DFT results

[Stillinger-Weber (force field)] HgZnS2 (P3m1): bulk modulus = 87 GPa
[rev-vdW-DF2] L12 VIr3(111) slab, t_film = 6.6 Å (remark: doubtful: it includes the strain energy of another functional's geometry): surface energy = 2.92 J/m^2
[DFT (PBEsol)] NiAs, (11-20) film, about 7 Å thick, with Mn for the outermost Ni: DOS near EF (about ±0.2 eV) = 0.674 states/eV per atom, spin polarization near EF = -16.12 %, maximum atom-resolved spin moment = 2.334 μ_B
[DFT-LDA] Ag5Pb2O6 (P-31m), neutral O vacancy (V(O)), 26 atoms/cell: DOS near EF (about ±0.4 eV) = 0.189 states/eV per atom
[PET-MAD-S 1.6 (machine-learned potential)] Cs2SnI6(111) slab (Fm-3m), t_film = 13.9 Å: surface energy = 0.07 J/m^2
[DFT (PBE)] PtCuAl4(110) slab (Cmme), t_film = 8.9 Å: DOS near EF (about ±0.2 eV) = 0.396 states/eV per atom
[DFT (PBEsol)] ordered Si0.5Sn0.25Ge0.25 (Pmm2), neutral Ge-on-Sn antisite (Ge(Sn)) (site 2 of 2), 24 atoms/cell: calculated HOMO-LUMO gap = 0.107 eV
[DFT-LDA] Mg2AsI (P3m1), (11-20) surface, 8.2 Å film: ionization energy = 5.10 eV
[PBE+D3(BJ)] ordered Sn0.5Ge0.5(0001) slab (R-3m), H-terminated 14.1 Å slab: ionization energy = 4.55 eV
[DFT-LDA] ordered Cd0.5Hg0.5Te(11-20) slab (P3m1), t_film = 9.1 Å: average nearest-neighbor distance = 2.739 Å, slab thickness between the outermost nuclei = 7.247 Å, shortest interatomic distance = 2.719 Å
[DFT (PBEsol)] α-LiAlO2, Ge at the Al position (Ge(Al)), +1% biaxial strain in the (0001) plane (cubic {111}), 1 in 13 substituted: a-axis lattice constant = 2.831 Å, length of lattice vector c = 14.23 Å, average bond length at the dopant site (6 nearest neighbors) = 2.056 Å, change in average atomic volume = 0.590 %
[MACE-MPA-0 (machine-learned potential)] MgZnCd4O6 (P3m1): mean atomic volume = 15.4 Å3/atom